Calculated properties

| Compound | Space group | System | Theory | Mean P 2p3/2 core-electron binding energy (CEBE) neglecting final-state effects [eV] | Initial-state ΔEB of P 2p3/2 (max − min over sites) [eV] |
|---|---|---|---|---|---|
| ordered In0.5Al0.5P | Pmn2_1 | element: P | r2SCAN, initial state alone | 127.13 | 0.06 |